{"formula": "gaseous ZrCl3(NC4H8)⁻", "case": "doublet, anion of: trichloro(pyrrolidino)zirconium", "xc": "ωB97X-D3(BJ)", "Hirshfeld spin population on the pyrrolidino ligand": 0.06}